Computed values

DD-r2SCANH with spin-orbit coupling gives HfFr₂Cl₆ (space group #225) an E_g^dir − E_g (DD-r2SCANH) of 0.01 eV.